formula & symmetry & system & method & remark & result \\
\hline
GaN & - & Ru$_{\mathrm{i}}$ & G0W0 from r2SCAN + r2SCAN relaxation energies & a lower state may be missing; less sure for a partly filled d or f shell; a charge may not be stable; an unsure finite-size correction; the host's gap may be too narrow; not converged with the cell's size; not checked against measurements & (3+/2+) thermodynamic transition level above the valence band edge 0.16 eV \\
α-quartz SiO2 & P3221 & Mg on Si's site, in its lowest form at each charge & HSEsol & not checked against measurements & (1-/2-) thermodynamic transition level above the valence band edge 2.97 eV; rate of change with pressure of E$_T$ − E$_V$ for the (-1/-2) level 13 meV/GPa; rate of change with pressure of E$_C$ − E$_T$ for the (-1/-2) level 91 meV/GPa \\
Sn-for-Hf substitution in a freestanding 1T-phase HfS$_2$ monolayer & - & - & r2SCAN+rVV10 & such values missed their lab check & acceptor ionization energy (0/1-) 1.48 eV; (0/1-) thermodynamic transition level below the conduction band edge 0.14 eV; ε(0/-1) − E$_{vac}$ -5.22 eV; (1-/2-) thermodynamic transition level above the valence band edge 1.90 eV; (1-/2-) thermodynamic transition level below the conduction band edge -0.28 eV; ε(-1/-2) − E$_{vac}$ -4.80 eV \\
Re_Mo+V_S defect complex in free-standing 2H-MoS$_2$ single layer & - & - & dielectric-dependent range-separated hybrid r2SCAN & such values missed their lab check & (1+/0) thermodynamic transition level above the valence band edge 0.95 eV; donor ionization energy (1+/0) 1.80 eV; ε(+1/0) − E$_{vac}$ -5.71 eV; acceptor ionization energy (0/1-) 2.09 eV; (0/1-) thermodynamic transition level below the conduction band edge 0.66 eV; ε(0/-1) − E$_{vac}$ -4.57 eV \\